Computed values

| Crystal | Symmetry | Method | E_f [eV per atom] |
|---|---|---|---|
| ordered Sn₀.₅Ge₀.₂₅Si₀.₂₅ | R3m | DFT (PBEsol) | 0.07 |
| HfNi₃Rb₂F₁₂ | R3̄m | PBE+U | -3.02 |